At the r²SCAN level, Zr6Hf2N (P-3m1) shows a D_calc of 8.16 g/cc, a ΔE vs. competing phases of 57 meV atom⁻¹, a cohesive energy per atom of 6.16 eV atom⁻¹ and a D(EF) of 0.79 per eV per atom.
At the r²SCAN level, Zr2Si2SbTe (P4mm) shows an enthalpy of formation of -0.73 eV atom⁻¹.
According to r²SCAN, Mg29O28 (P4/mmm) has a mean atomic volume of 10.6 Å³ per atom.
At the rev-vdW-DF2 level, Ga6AuBr6Cl5 (P1) shows a mean atomic volume of 28.8 Å³ per atom.
At the r²SCAN level, LuZr2TaPbC3 (P63mc) shows a compression modulus of 159 GPa.
According to r²SCAN, a La4O5Te(01-11) slab (P-3m1) has a surface formation energy of 0.62 J m-2.
According to r²SCAN, NaLi5O3 (P4/nmm) has a mean atomic volume of 8.6 Å³ per atom.
At the r²SCAN level, a (10-11) slab of xifengite (Fe5Si3) shows a work function of 4.54 eV.
According to r2SCAN+rVV10, Ta7S (P4/nmm) has an enthalpy of formation of -0.27 eV atom⁻¹.
According to r2SCAN0, CrCa7Sr8O16 (P-1) has a largest atomic magnetic moment of 3.30 μB, a saturation magnetisation μ_0M_s of 0.10 T and a min(E_non-FM) − EFM of 0.0 meV per magnetic atom.
According to HSE06, Ni3Ca4O10 (Pbca) has a theoretical band gap of 0.66 eV.
At the r²SCAN level, Th2NS (R-3m) shows an enthalpy of formation of -1.87 eV atom⁻¹.